Calculations on a surface Hf atom (bonded to 4 O and 3 Cl, and to F of the adsorbate; 2.0 Å below the adsorbate-free surface's top heavy atom) beside reacted HF (split into F (on Hf) and H (on Cl)) on chlorinated monoclinic HfO2 (-111), terminal Cl density 2.3 nm⁻², bridging Cl density 6.9 nm⁻² (areal coverage of 0.76 per square nanometer) with r2SCAN ΔSCF on r2SCAN+rVV10 geometries (remark: its lab check passed, but had no case like this; its calibration, in a metal, may not carry over; other products may be lower; less sure for a transition metal in a compound) yield a core-level Hf 4f7/2 binding energy (from the vacuum level of the adsorbate-free surface, calibrated to one measured line) of 23.53 eV.